- metal-insulator-metal stack (monoclinic HfO2(001), Ti3AlC(001) electrodes), added Mg atom (bonded to 4 O at 1.95 to 2.04 Å; 2.9 Å into the monoclinic HfO2(001) from the electrode's outer plane) at Mg on Hf's site (2.9 Å into the monoclinic HfO2(001) from the electrode's outer plane) in a stack: r2SCAN ΔSCF (remark: atoms' shifts narrowly missed their lab check; one small model of the interface; the stack's own moments are left out; the oxide's binding energies are probably too high) core-level Mg 2p binding energy (from the Fermi level, calibrated to one measured line) 50.80 eV